Calculated properties

Q: What does HSE give for Na8GdGa6Ge5O24(CH4)(BH4) (P2)?
A: The computed bandgap is 4.48 eV.